When the reaction 2 CoCp(CO)2(g) + 9 AlH3(N(CH3)3)(g) → Co2Al9(s) + 2 CpH(g) + 9 N(CH3)3(g) + 4 CO(g) + 25/2 H2(g) is calculated with ωB97M-V with measured sublimation enthalpies and rev-vdW-DF2's formation energy of the solid (remark: this method missed its lab check), the reaction enthalpy at 298 K is -2.32 eV.
We ran RPBE//r2SCAN+rVV10 on the reaction Al(DME)* + 3 F* → Al vacancy + AlF3(DME)(g) (DME = 1,2-dimethoxyethane) at a top Al atom (originally bonded to 3 O and 3 F) on fluorinated α-Al2O3(0001), with 15.3 F per nm² (1.37 nm² cell) (remark: not checked against measurements; a state may be metastable) and found that its desorption energy of the etch product is 0.34 eV.
When a Cl atom (bonded to Si, and to Ru of the surface; one of 2 alike) of intact adsorbed SiCl4 on bare RuAl(110) (coverage 1.00 per nm²) is calculated with RPBE ΔSCF on r2SCAN+rVV10 geometries (remark: not checked against measurements; at best metastable, as a reacted form is lower), the core-level Cl 2p3/2 binding-energy shift (relative to Cl bonded to Si in gaseous SiCl4, after adding the adsorbate-free surface's work function) is -1.41 eV.
When the isolated neutral Mg–Sb diatomic system (lowest electronic state found, relative to the separate atoms) is calculated with scalar-relativistic ωB97M-V (remark: not checked against measurements), the interaction energy (0.2 Å apart) is 10863.0 eV, the interaction energy (0.25 Å apart) is 6693.4 eV, the interaction energy (0.3 Å apart) is 4446.9 eV, the interaction energy (0.35 Å apart) is 3103.5 eV, the interaction energy (0.45 Å apart) is 1586.4 eV and the interaction energy (0.5 Å apart) is 1169.5 eV.
We ran transition-state theory on r2SCAN-D4//PBE0-D3(BJ) on the gas-phase reaction Si(vinyl)4 → SiH(vinyl)3 + C2H2 (remark: not checked against measurements) and found that its log10 of the high-pressure rate constant in s⁻¹ (200 °C) is -27.0, its log10 of the high-pressure rate constant in s⁻¹ (300 °C) is -19.9 and its log10 of the high-pressure rate constant in s⁻¹ (400 °C) is -14.9.
We ran optB88-vdW//rev-vdW-DF2 on the reaction Ru(tmm)(CO)3(g) + 2 N2H4(g) → Ru(s) + 4 HCN(g) + 3 CO(g) + 5 H2(g) (tmm: trimethylenemethane) (remark: this method missed its lab check, putting depositions too far uphill) and found that its electronic reaction energy is 6.58 eV, its reaction free energy with each gas at 1 bar (200 °C) is -0.94 eV, its reaction free energy with each gas at 1 bar (300 °C) is -2.20 eV and its reaction free energy with each gas at 1 bar (400 °C) is -3.47 eV.
We ran RPBE on CN on clean Cu(111) (coverage 1.14 per nm², intact) (remark: the same calculation in r2SCAN+rVV10 missed its lab check) and found that its adsorption energy (negative if bound) is -3.32 eV.
When an O atom (bonded to 2 In, 1 Ga and 1 Zn; to 2 In and 1 Zn without the defect; 3.63 Å from the defect) at an O vacancy holding one H (charge -1; as H on metal; the missing O was bonded to 2 In and 1 Ga; nearest metals Ga at 1.8 Å, In at 2.2 Å, In at 2.2 Å, Ga at 3.4 Å and In at 3.5 Å) in amorphous In-Ga-Zn-O (In:Ga:Zn = 2:3:1) is calculated with LAK on r2SCAN geometries (remark: such values missed their lab check; a learned potential made the glass; it may ionize in a larger cell; metals trap two of the electrons, and in HSE06 such forms are almost never as stable as charge +1; includes a lasting rearrangement of the glass; the sign means little, as η is near 1), the quadrupole coupling C_Q of ¹⁷O is -3.04 MHz.